{"compound": "Mg3Cd3S2Se4", "space_group": "P3m1", "system": "As substituting for S (next to 4 Mg), 1 in 8", "method": "PBEsol+D3(BJ)", "total spin moment m_s of the cell [μ_B]": 1, "maximum local spin moment [μ_B]": 0.279}
{"compound": "monoclinic GaAl5N4P2", "space_group": "Cm", "system": "point defect Si_P (site 2 of 2), 1 out of 8", "method": "AM05", "remark": "doubtful", "total spin moment m_s of the cell [μ_B]": 0.333, "maximum local spin moment [μ_B]": 0.092}
{"compound": "Rb2NiCl5", "space_group": "I4mm", "system": "Sr substituting for Rb, 1 in 8", "method": "PBEsol", "total spin moment m_s of the cell [μ_B]": 4.919, "maximum local spin moment [μ_B]": 1.011}
{"compound": "trigonal Y2H2BrI3", "space_group": "P3m1", "system": "neutral point defect Va_Y (site 1 of 2), 32 atoms per supercell", "method": "rev-vdW-DF2", "remark": "doubtful: the moment doesn't fit the electron count, so bands are partly filled on this k-mesh", "total spin moment m_s of the cell [μ_B]": 2.373, "maximum local spin moment [μ_B]": 0.175}
{"compound": "MgCu2SiS4", "space_group": "Pmn21", "system": "Sb substituting for Mg, 1 in 4", "method": "PBEsol+U", "total spin moment m_s of the cell [μ_B]": 0.998, "maximum local spin moment [μ_B]": 0.287}
{"compound": "cubic Sc2Mn2O7", "space_group": "Fd-3m", "system": "point defect Cd_Sc, 1 out of 8", "method": "r2SCAN+rVV10", "total spin moment m_s of the cell [μ_B]": 23, "maximum local spin moment [μ_B]": 2.668}
{"compound": "LT-TiPtGe", "system": "point defect Cr_Ti, 1 out of 8", "method": "r²SCAN", "total spin moment m_s of the cell [μ_B]": 2, "maximum local spin moment [μ_B]": 2.968}
{"compound": "trigonal Sr3Bi2 (tristrontium dibismuthide)", "space_group": "P-3m1", "system": "point defect Sn_Bi, 1 out of 12", "method": "HSE06", "total spin moment m_s of the cell [μ_B]": 1, "maximum local spin moment [μ_B]": 0.333}
{"compound": "monoclinic MgY2HfO6", "space_group": "P21/c", "system": "point defect N_O (site 3 of 3), 1 out of 24", "method": "r2SCAN+D3(BJ)-ATM", "total spin moment m_s of the cell [μ_B]": 1, "maximum local spin moment [μ_B]": 0.713}
{"compound": "delafossite silver aluminum oxide", "space_group": "R-3m", "system": "point defect Co_Ag, 1 out of 7", "method": "LDA+U", "total spin moment m_s of the cell [μ_B]": 2, "maximum local spin moment [μ_B]": 2.033}
{"compound": "tetragonal CdHg2SeTe2", "space_group": "I-4m2", "system": "point defect Sb_Te, 1 out of 10", "method": "PBEsol", "remark": "doubtful", "total spin moment m_s of the cell [μ_B]": 0.356, "maximum local spin moment [μ_B]": 0.047}
{"compound": "hexagonal CoPt5", "space_group": "P-62m", "system": "point defect Al_Pt (next to 2 Co and 10 Pt), 1 out of 30", "method": "optPBE-vdW", "remark": "doubtful", "total spin moment m_s of the cell [μ_B]": 21.7}
{"compound": "LiNbO2", "space_group": "P63/mmc", "system": "Mn substituting for Li, 5.56% Mn", "method": "r²SCAN", "total spin moment m_s of the cell [μ_B]": 4.035, "maximum local spin moment [μ_B]": 4.238}
{"compound": "cubic spinel zinc gallate", "system": "point defect Rh_Zn, 12.5% Rh doping", "method": "TASK", "total spin moment m_s of the cell [μ_B]": 2.999, "maximum local spin moment [μ_B]": 2.272}
{"compound": "normal spinel magnesium aluminum oxide", "system": "point defect Cu_Al, 1 out of 16", "method": "PBEsol", "total spin moment m_s of the cell [μ_B]": 1.998, "maximum local spin moment [μ_B]": 0.883}
{"compound": "wolframite-type magnesium tungsten oxide", "space_group": "P2/c", "system": "point defect Sc_Mg, 1 out of 4", "method": "PBEsol", "total spin moment m_s of the cell [μ_B]": 1, "maximum local spin moment [μ_B]": 0.185}
{"compound": "cooperite (platinum monosulfide)", "system": "point defect Nb_Pt, 1 out of 16", "method": "TASK", "remark": "doubtful: the moment doesn't fit the electron count, so bands are partly filled on this k-mesh", "total spin moment m_s of the cell [μ_B]": 2.248, "maximum local spin moment [μ_B]": 1.356}
{"compound": "Ca2BiSbO6", "space_group": "R3", "system": "neutral Ca-on-Sb antisite, 40-atom cell", "method": "PBEsol+SOC", "total spin moment m_s of the cell [μ_B]": 3.004, "maximum local spin moment [μ_B]": 0.258, "maximum on-site orbital magnetic moment (absolute value) [μ_B]": 0.001}
{"compound": "monoclinic Li2CoSnS4", "space_group": "Pc", "system": "point defect Bi_Co, 1 out of 4", "method": "r2SCAN+rVV10", "total spin moment m_s of the cell [μ_B]": 8, "maximum local spin moment [μ_B]": 2.433}
{"compound": "monoclinic CuAlSTe", "space_group": "Cc", "system": "point defect Bi_Te, 1 out of 8", "method": "TASK", "total spin moment m_s of the cell [μ_B]": 0.988, "maximum local spin moment [μ_B]": 0.272}
{"compound": "CaTiGeO5", "space_group": "C2/c", "system": "Ta substituting for Ti, 1 in 4", "method": "PBEsol+U", "total spin moment m_s of the cell [μ_B]": 1, "maximum local spin moment [μ_B]": 0.662}
{"compound": "Y2CI2", "system": "point defect Hf_Y in a sheet, 1 out of 14", "method": "PBEsol", "remark": "doubtful", "total spin moment m_s of the cell [μ_B]": 0.236, "maximum local spin moment [μ_B]": 0.007}
{"compound": "rhombohedral Zn2Cr3AlSe8", "space_group": "R-3m", "system": "neutral point defect Va_Se (next to 1 Al, 2 Cr and 1 Zn), 28 atoms per supercell", "method": "r2SCAN+rVV10", "total spin moment m_s of the cell [μ_B]": 19.93, "maximum local spin moment [μ_B]": 3.445}
{"compound": "rhombohedral AuCoO2", "space_group": "R-3m", "system": "neutral point defect Va_Co, 28 atoms per supercell", "method": "BLYP", "total spin moment m_s of the cell [μ_B]": 2.99, "maximum local spin moment [μ_B]": 0.308}
{"compound": "cubic In2Ge2O7 (indium germanate)", "space_group": "Fd-3m", "system": "point defect Li_Ge, 1 out of 8", "method": "BEEF-vdW", "total spin moment m_s of the cell [μ_B]": 2.999, "maximum local spin moment [μ_B]": 0.275}
{"compound": "hexagonal ordered W0.5Mo0.5Se2", "space_group": "P-6m2", "system": "point defect Ga_W, 1 out of 4", "method": "rVV10", "remark": "doubtful", "total spin moment m_s of the cell [μ_B]": 0.199, "maximum local spin moment [μ_B]": 0.029}
{"compound": "monoclinic ordered SiS0.5Se1.5", "space_group": "Cm", "system": "point defect As_Se (site 3 of 3), 1 out of 18", "method": "r2SCAN+rVV10", "total spin moment m_s of the cell [μ_B]": 1, "maximum local spin moment [μ_B]": 0.379}
{"compound": "rhombohedral Cd3InGaO6", "space_group": "R3m", "system": "point defect N_O (site 5 of 6), 16.7% N doping", "method": "MN15-L", "total spin moment m_s of the cell [μ_B]": 1}
{"compound": "rhombohedral Mg2Zn5S6Se", "space_group": "R3m", "system": "point defect In_Zn (site 5 of 5), 1 out of 15", "method": "PBEsol", "remark": "doubtful: the moment doesn't fit the electron count, so bands are partly filled on this k-mesh", "total spin moment m_s of the cell [μ_B]": 0.875, "maximum local spin moment [μ_B]": 0.206}
{"compound": "triclinic Cd2P2O7 (cadmium pyrophosphate)", "space_group": "P-1", "system": "neutral point defect Va_P (site 2 of 2), 44 atoms per supercell", "method": "PBEsol", "remark": "doubtful: the cell isn't fully relaxed", "total spin moment m_s of the cell [μ_B]": 3, "maximum local spin moment [μ_B]": 0.832}
{"compound": "tetragonal Ru2Ge3", "system": "point defect Ti_Ru (site 1 of 3), 1 out of 16", "method": "DSH", "remark": "doubtful: the moment doesn't fit the electron count, so bands are partly filled on this k-mesh", "total spin moment m_s of the cell [μ_B]": 1.5, "maximum local spin moment [μ_B]": 0.625}
{"compound": "rhombohedral LiCaCl3", "space_group": "R3c", "system": "neutral point defect Va_Ca, 40 atoms per supercell", "method": "r2SCAN+rVV10", "total spin moment m_s of the cell [μ_B]": 2, "maximum local spin moment [μ_B]": 0.245}